First-principles data

* TiCo5 intermetallic (Cmmm), compare: mixture: RPBE GGA-RPBE energy gap 0.00 eV
* Th2GeN2 (I4/mmm), compare: mixture: RPBE GGA-RPBE energy gap 0.00 eV